Calculated properties

At the r2SCANh level, cubic PbHfO$_{3}$ shows a heat of formation of -2.72 eV per atom.
At the r2SCAN+U level, Ta3V5O20 (space group P1) shows a heat of formation of -2.65 eV per atom.
According to r2SCAN+rVV10, Na3PdH5 (space group P4/mbm) has a heat of formation of -0.29 eV per atom.
At the r2SCAN+U level, RhVO$_{4}$ (space group No. 13) shows a heat of formation of -1.75 eV per atom.
According to r2SCAN+rVV10, Pb$_{6}$CdTe$_{7}$ (space group No. 148) has a heat of formation of -0.47 eV per atom.
According to r2SCAN+U, Cu3TiTa3O11 (space group C2) has a heat of formation of -2.51 eV per atom.
According to r2SCANh, Cs$_{4}$MgCd$_{2}$BeAu$_{4}$Te$_{8}$ (space group No. 21) has a heat of formation of -0.78 eV per atom.
According to DFT (r2SCAN), FeB-type MnB (space group Pnma) has a heat of formation of -0.47 eV per atom. Experiment gives it a formation enthalpy of -75.31 kJ/mol, or -0.3903 eV/atom (298 K).